crystal; space group; system; functional; shortest interatomic distance d(Cd–Se) at the highest stress for pairs that were neighbours before straining [Å]; d_max(Cd–Se) at peak stress over pairs that are neighbors at zero strain [Å]
CdSe; P63mc; wurtzite structure, in shear on (0001) along [2-1-10], other stresses relaxed; r²SCAN; 2.64; 2.70